Ba2TiRuO6 in P4/mmm, No. 123, P4/mmm ordered phase, 67% dissimilar pairs / HSE06 (remark: doubtful: it includes the strain energy of another functional's geometry) / energy relative to the ordered Fm-3m structure: 69.23 meV/atom